GGA-PBE run on orthorhombic Te2MoO9 in Cmmm (remark: doubtful: the gap is so narrow that the bands may be inverted) finished: me* = 0.35 m_0
GGA-PBEsol run on NaNbO3 in R3m finished: me* = 0.79 m_0
GGA-PBEsol run on orthorhombic MgSc2HfO6 in Imm2 finished: me* = 0.79 m_0
GGA-PBEsol run on InI, two-dimensional structure finished: me* = 0.21 m_0
WC+SOC run on BiTeI, two-dimensional structure finished: me* = 0.44 m_0
LDA run on tetragonal Zn4HfSiO8 in I-4 finished: me* = 0.34 m_0
GGA-PBEsol run on Nowotny–Juza LiZnP, (001)-plane biaxial strain: +2%, cell clamped out of plane (remark: doubtful: the result may have an error that comes from the set-up or the analysis) finished: me* = 0.32 m_0
GGA-PBEsol run on rhombohedral Cs4BaBr6 in R-3c, +3.6% [11-20] uniaxial strain, lateral dimensions fixed finished: me* = 0.35 m_0
r2SCAN+rVV10 run on monoclinic PbTeO3 in P21/m, -1% uniaxial strain parallel to [010] finished: me* = 1.72 m_0
PBE+D3(BJ) run on SnMoTeO8 in P3m1 finished: me* = 0.50 m_0
LDA run on tetragonal Ba2PbSn3O9 in P4/mmm finished: me* = 0.18 m_0
PBE+D3(BJ) run on trigonal WSSe in P3m1, -1.5% uniaxial strain parallel to [11-20] (remark: doubtful) finished: me* = 0.47 m_0